Within r2SCAN+rVV10 with HSE06 band edges, a vertical Sb2Te2Se/WSe2 heterostructure of monolayers is found to have an electron barrier from WSe2 into Sb2Te2Se of -0.886 eV.

Within r2SCAN+rVV10, a Pd3S(110)/Zr5Si3(10-10) junction is found to have an interfacial work of separation of 4.63 J/m², a minimum atom–atom distance between film and substrate of 2.28 Å and a CPD of 1.38 eV.

the GdAlO3(001)/CuGaS2(110) interface, lattice match 2 was studied in r2SCAN+rVV10 with HSE06 band edges (remark: 4f levels left out), where its hole barrier from GdAlO3 into CuGaS2 equals -2.47 eV and its electron barrier from CuGaS2 into GdAlO3 equals 2.18 eV.

Within r2SCAN+rVV10, P6422 TaSi2(10-10) on I4/mmm ZrH2(112) is found to have an interfacial work of separation of 3.38 J/m², a minimum atom–atom distance between film and substrate of 1.93 Å and a CPD of 0.787 eV.

Within r2SCAN, ZrTa2N (space group P4/nmm) is found to have a ρ of 12.59 g/cm^3, an energy above the convex hull of competing phases of 36 meV per atom, a cohesive energy of the solid of 7.54 eV per atom and a density of states at the Fermi level of 0.62 per eV per atom.

a BaNbO3(100)/cubic TaN(100) junction was studied in r2SCAN+rVV10, where its interfacial work of separation equals 2.01 J/m², its minimum atom–atom distance between film and substrate equals 2.09 Å and its CPD equals -0.629 eV.

a vertical WSeTe/MoTeSe heterostructure of monolayers was studied in r2SCAN+rVV10 with HSE06 band edges, where its electron barrier from MoTeSe into WSeTe equals 0.914 eV.

Mg on GaAs(110) was studied in r2SCAN with HSE06 band edges (remark: this method failed a lab check: a barrier's change between two contacts on one III–V crystal; this method failed a lab check: a barrier's change between two nitrides or other such compounds on Si or Ge), where its n-SBH equals 0.532 eV and its p-SBH equals 0.694 eV. When Mg on GaAs is measured, the Schottky barrier for electrons is 0.66 eV (n-type, C-V) and the Schottky barrier for holes is 0.72 eV (single crystal, (110) face, 300 K, p-type, chemically etched surface, I-V).

InP/Zn0.875Mg0.125S0.3125Te0.6875, pseudomorphic on InP(110) was studied in HSE06 + spin-orbit coupling (remark: this method failed a lab check: barrier for electrons), where its electron barrier from InP into Zn0.875Mg0.125S0.3125Te0.6875 equals 0.579 eV.

Within r2SCAN+rVV10, a SrPd5(0001)/Cu(100) junction, lattice match 4 is found to have an interfacial work of separation of 3.72 J/m², a minimum atom–atom distance between film and substrate of 2.44 Å and a CPD of 0.529 eV.

a Pt(110)/Y2S3(10-1) junction was studied in r2SCAN+rVV10, where its minimum atom–atom distance between film and substrate equals 2.30 Å and its interfacial dipole equals 0.823 eV.

P63/mmc Co(0001) on P-3m1 Ge2Sb2Te5(0001) was studied in r2SCAN+rVV10, where its minimum atom–atom distance between film and substrate equals 2.64 Å and its interfacial dipole equals 0.883 eV.

monolayer HfS2 on MoSi2(110) was studied in r2SCAN+rVV10 with HSE06 band edges (remark: this method failed a lab check: a barrier's change between two contacts, against spectra), where its n-SBH equals 0.282 eV and its p-SBH equals 1.77 eV.

Within r2SCAN+rVV10 with HSE06 band edges, the AgCd2GaS4(100)/AlAs(110) interface is found to have a hole barrier from AgCd2GaS4 into AlAs of -0.651 eV and an electron barrier from AlAs into AgCd2GaS4 of -0.405 eV.

Within r2SCAN+rVV10, a ScAlN2(010) [wurtzite (10-10)]/Cu2O(110) junction is found to have an interfacial work of separation of 2.20 J/m², a minimum atom–atom distance between film and substrate of 1.78 Å and an interfacial dipole of -1.07 eV.

an YIr2(111)/PdCoO2(0001) junction was studied in r2SCAN+rVV10, where its interfacial work of separation equals 4.62 J/m², its minimum atom–atom distance between film and substrate equals 1.96 Å and its CPD equals -4.22 eV.

Within r2SCAN+rVV10, a Ta2O5(111)/LaVO4(001) junction is found to have an interfacial work of separation of 1.13 J/m², a minimum atom–atom distance between film and substrate of 2.03 Å and an interfacial dipole of 0.883 eV.

Ta(110) on AlF3(01−12) (rhombohedral trifluoride structure) was studied in r2SCAN+rVV10, where its interfacial distance equals 1.62 Å.

Within r2SCAN+rVV10 with HSE06 band edges, the monoclinic Al2O3(100)/tetragonal BaTiO3(100) interface is found to have a hole barrier from Al2O3 into BaTiO3 of 0.0403 eV and an electron barrier from BaTiO3 into Al2O3 of 3.39 eV.

Within r2SCAN+rVV10, the Mg(0001)/SrHfO3(001) interface (remark: this method failed a lab check: a work of adhesion's change between two substrates) is found to have an interfacial work of separation of 0.980 J/m², a work of adhesion W_ad (at most 2γ_metal) of 0.978 J/m² and a wetting angle of 61.7 degrees.

Within r2SCAN+rVV10 with HSE06 band edges, Ga2AsP(112) [zincblende (110)] covered by MnSb(10-10) (remark: this method failed a lab check: a barrier's change between two metals on one substrate) is found to have an n-SBH of 1.11 eV and a p-SBH of 0.646 eV.

Within r2SCAN+rVV10, a PtSi(101)/AlGaAs2(112) [zincblende (110)] junction is found to have a minimum atom–atom distance between film and substrate of 2.39 Å and an interfacial dipole of 0.218 eV.

Within r2SCAN+rVV10, a Ge(110)/ZnSe(110) junction is found to have an interfacial work of separation of 1.53 J/m², a minimum atom–atom distance between film and substrate of 2.39 Å and an interfacial dipole of 0.0915 eV.

Within r2SCAN, a Ga/AlGaSb2(001) Schottky junction is found to have an interfacial energy γ of 0.490 J/m².

Within r2SCAN, a (210)-oriented ordered ZnSe0.75S0.25 surface (space group P-43m) is found to have a surface energy σ of 0.77 J/m².

Within r2SCAN+rVV10 with HSE06 band edges, AgI(110) covered by hexagonal C(0001) (remark: this method failed a lab check: a barrier's change between two metals on one substrate) is found to have an n-SBH of 0.603 eV and a p-SBH of 1.67 eV.

Within r2SCAN, an amorphous Al0.7Y0.3O1.5/GaN gate stack (remark: a learned potential made the glass) is found to have a density of the dielectric of 3.66 g/cm^3 and an electronic dielectric constant of the gate insulator of 3.00.

Y2Cr2C3 (space group C2/m) was studied in r2SCAN, where its bulk modulus K equals 154 GPa.

Within r2SCAN+rVV10 with HSE06 band edges, Fm-3m Pd(100) on R3c LiTaO3(11-20) (remark: this method failed a lab check: a barrier's change between two metals on one substrate) is found to have an n-SBH of 1.77 eV and a p-SBH of 3.48 eV.

Mg4TiN4 (space group P-1) (partner: Ag(111), face: (1 0 0)) was studied in r2SCAN+rVV10, where its work of adhesion to Ag(111) (r2SCAN+rVV10) equals 1.72 J/m², its W_ad/W_coh with Ag(111) (r²SCAN+rVV10) equals 0.73 and its Ag(111) interface energy σ_int from r2SCAN+rVV10 equals 1.53 J/m².

the GaSb(110)/Cs2PbCl6(110) interface was studied in r2SCAN+rVV10 with HSE06 band edges, where its hole barrier from GaSb into Cs2PbCl6 equals 2.74 eV and its electron barrier from Cs2PbCl6 into GaSb equals 0.933 eV.

Within r2SCAN+rVV10, a Nd2S3(101)/GaAs(110) junction is found to have an interfacial work of separation of 0.586 J/m², a minimum atom–atom distance between film and substrate of 2.40 Å and an interfacial dipole of -0.739 eV.